We ran DFT-PBEsol on the (0001) hcp rhodium metal surface (13.2-Å-thick slab) and found that its work function φ is 5.36 eV. Experiment gives Rh (Fm-3m) a work function of 4.98 eV (thermionic). When a two-dimensional (2D) nanosheet of ZrTiPTe₂ (space group R3m) (layer count 2) is calculated with PBE+D2, the work function φ is 5.01 eV. When a two-dimensional (2D) nanosheet of WCSe (space group Pmn2₁) (layer count 2) is calculated with PBE+D3(BJ), the work function φ is 4.26 eV. We ran DFT-PBEsol on the (001) NaCl-type lutetium monosulfide surface (15.9-Å-thick slab) and found that its work function φ is 2.47 eV. When the (100) NiCo₂Si₆ surface (space group I4/mmm) (7.5-Å-thick slab) is calculated with DFT-PBEsol (remark: doubtful: the cell's symmetry or starting geometry may have kept it from a lower structure), the work function φ is 5.08 eV. We ran DFT (LDA) on the (101̄0) TiHfC₂ surface (space group R3̄m) (4.6-Å-thick slab) and found that its work function φ is 3.87 eV. When the (11-20) surface of Ge5Si2C (space group P3m1) (5.7 Å film) is calculated with DFT-PBEsol, the work function φ is 4.72 eV. We ran DFT-PBE on the (110) ZrHfN₂ surface (space group P4/mmm) (9.1-Å-thick slab) and found that its work function φ is 2.23 eV. When a sheet of AuSbS2 (space group P4mm) (3 layers) is calculated with PBE+D3(BJ) (remark: doubtful), the work function φ is 4.99 eV. When the (001) surface of CoWP (space group Pnma) (13.4 Å film) is calculated with r2SCAN+rVV10, the work function φ is 4.39 eV. When the (100) surface of D023 ZrAl3 (space group I4/mmm) (10.0 Å film) is calculated with DFT-r2SCAN, the work function φ is 4.35 eV. As measured, ZrAl3 (phase not stated) has a work function of 3.31 eV (1400 K, approximate). When a (110)-oriented film of NiPdMn₂ (thickness ≈ 8 Å, indices referred to the ordered cell) is calculated with DFT-r2SCAN, the work function φ is 4.53 eV. We ran r2SCAN+SOC on the (11-20) surface of ThPb (space group R-3m) (7.0 Å film) and found that its work function φ is 3.20 eV. When a neutral vacant Hf site in a sheet of TiHfTe₄ (36-atom host supercell) is calculated with r2SCAN+D3(BJ), the work function φ is 5.14 eV. We ran DFT-r2SCAN on the (100) MoWC surface (space group I4̄m2) (4.3-Å-thick slab) and found that its work function φ is 4.15 eV. We ran revTPSS on a two-dimensional (2D) nanosheet of HfSTe (remark: doubtful) and found that its work function φ is 4.63 eV.